{"formula": "Mg8Si3Ge", "sg": "Pm-3m", "xc": "HSE06", "remark": "doubtful: it includes the strain energy of another functional's geometry", "energy of mixing from Mg2Si and Mg2Ge in the Fm-3m structure [meV/atom]": 0.050}
{"formula": "tetragonal ordered Mg₂Si₀.₅Ge₀.₅", "sg": "P4/mmm", "xc": "r2SCAN", "energy of mixing from Mg2Si and Mg2Ge in the Fm-3m structure [meV/atom]": -0.005}